Calculated properties

PBEsol run on Zn2PtTi3 (space group P4mm) finished: density of states within about 0.2 eV of the Fermi level = 0.641 states/eV per atom, shear modulus (Hill average) = 59.23 GPa, Young's modulus (Hill average) = 156.4 GPa, elastic constant C11 = 178.8 GPa, elastic constant C12 = 142.9 GPa, elastic constant C13 = 119.3 GPa
PBEsol run on Au2YBa (space group P4/mmm), with the lattice vectors of BaCaAu2 (remark: doubtful) finished: density of states within about 0.2 eV of the Fermi level = 0.717 states/eV per atom, mean Fermi velocity = 5.013 10⁵ m/s
optB88-vdW run on NiCaGeSi2 (space group I4mm) finished: density of states within about 0.2 eV of the Fermi level = 0.295 states/eV per atom
r2SCAN+SOC run on SnHgCu2Se2Te2 (space group Fmm2), -0.5% [010] uniaxial strain finished: density of states within about 0.2 eV of the Fermi level = 0.066 states/eV per atom
HSE06 run on PdNb (space group P4/nmm) finished: density of states within about 0.2 eV of the Fermi level = 0.583 states/eV per atom, mean Fermi velocity = 4.448 10⁵ m/s, shear modulus (Hill average) = 38.45 GPa, Young's modulus (Hill average) = 108.5 GPa, elastic constant C11 = 236.5 GPa, elastic constant C12 = 234.0 GPa
LDA run on PdSrP (space group I4_1md), -1% [100] uniaxial strain finished: density of states within about 0.2 eV of the Fermi level = 0.408 states/eV per atom, energy relative to the unstrained cell = 0.630 meV/atom, uniaxial stress, positive in tension = -0.984 GPa
HSE06 run on PtCoO2 (space group R-3m), +2.4% biaxial strain in the (0001) plane, other dimensions held finished: density of states within about 0.2 eV of the Fermi level = 0.061 states/eV per atom, energy relative to the unstrained cell = 19.51 meV/atom, mean in-plane stress, positive in tension = 12.03 GPa
r2SCAN run on Ga3Fe2Ti3 (space group P-62m) finished: density of states within about 0.2 eV of the Fermi level = 0.727 states/eV per atom